{"formula": "Cs2CuCrS4 (cesium copper chromium sulfide)", "sg": "C2/c, #15", "xc": "r2SCAN+rVV10", "electron effective mass along [010] [m_e]": 7.4, "electron effective mass at 3° from the a axis [m_e]": 12}
{"formula": "C8H16MnN6O8", "sg": "P21/c, #14", "xc": "r2SCAN+rVV10", "electron effective mass at 4° from the a axis [m_e]": 21}
{"formula": "iron(III) hypophosphite", "sg": "R-3, #148", "xc": "r2SCAN+rVV10", "in-plane electron effective mass m*_ab [m_e]": 46}
{"formula": "C12H6N2S3", "sg": "P-1, #2", "xc": "r2SCAN+rVV10", "effective mass of electrons at an angle of 5° to [101] [m_e]": 4.7, "effective mass of electrons at an angle of 15° to [10−1] [m_e]": 6.0, "m_e* (⊥ ac) [m_e]": 34}
{"formula": "N2 O1 Sr1 Ta1", "sg": "C2/m, #12", "xc": "DFT (r2SCAN)", "electron effective mass along a [m_e]": 0.36, "electron effective mass along [010] [m_e]": 0.51, "effective electron mass along c* [m_e]": 38}
{"formula": "Na2MoO2F4·H2O", "sg": "P212121", "xc": "r2SCAN+rVV10", "electron effective mass along a [m_e]": 48}
{"formula": "AuAt", "sg": "C2/m", "xc": "r2SCAN+rVV10", "effective mass of electrons at an angle of 3° to [101] [m_e]": 0.17, "effective mass of electrons at an angle of 9° to [10−1] [m_e]": 0.30, "electron effective mass along [010] [m_e]": 0.52}
{"formula": "Rb2AgMg2F7 (rubidium silver magnesium fluoride)", "sg": "I4/mmm, #139", "xc": "DFT (r2SCAN)", "in-plane electron effective mass m*_ab [m_e]": 0.65, "m_e*[001] [m_e]": 1.6}
{"formula": "Ge1 Rb4 Se6 Si1", "sg": "Cm, #8", "xc": "r2SCAN+rVV10", "electron effective mass along [010] [m_e]": 0.78, "effective mass of electrons at an angle of 20° to [101] [m_e]": 0.88, "effective mass of electrons at an angle of 2° to [10−1] [m_e]": 3.5}
{"formula": "Mg4FeO5", "sg": "P-1", "xc": "r2SCAN+U", "electron effective mass m_e* (6° off the b-axis) [m_e]": 4.2, "electron effective mass at 3° from the normal to the ab plane [m_e]": 5.9, "electron effective mass at 10° from the a axis [m_e]": 7.5}
{"formula": "InAl2N3 (indium aluminum nitride)", "sg": "Cmc21, #36", "xc": "DFT (r2SCAN)", "electron effective mass along [010] [m_e]": 0.28, "m_e*[001] [m_e]": 0.28, "electron effective mass along a [m_e]": 0.29}
{"formula": "LaAcFeN3 (lanthanum actinium iron nitride)", "sg": "P21/m, #11", "xc": "DFT (r2SCAN)", "electron effective mass along [010] [m_e]": 0.72, "electron effective mass at 11° from the a axis [m_e]": 1.4, "electron effective mass at 11° from the normal to the ab plane [m_e]": 1.7}
{"formula": "Tl4Ta2S11 (thallium tantalum sulfide)", "sg": "P-1, #2", "xc": "r2SCAN+rVV10", "electron effective mass along a direction 5° from [001] [m_e]": 2.7, "electron effective mass at 12° from the a axis [m_e]": 4.0, "electron effective mass at 12° from the normal to the ac plane [m_e]": 7.0}
{"formula": "Cs2BeTiS4 (cesium beryllium titanium sulfide)", "sg": "Fddd, #70", "xc": "r2SCAN+rVV10", "electron effective mass along a [m_e]": 0.85, "electron effective mass along [010] [m_e]": 3.4, "m_e*[001] [m_e]": 3.7}
{"formula": "CuMgPdO4", "sg": "Imma", "xc": "DFT (r2SCAN)", "m_e*[001] [m_e]": 0.51, "electron effective mass along a [m_e]": 0.65, "electron effective mass along [010] [m_e]": 0.82}
{"formula": "GeNF", "sg": "Cmc21", "xc": "r2SCAN+rVV10", "electron effective mass along a [m_e]": 0.27, "m_e*[001] [m_e]": 0.29, "electron effective mass along [010] [m_e]": 0.75}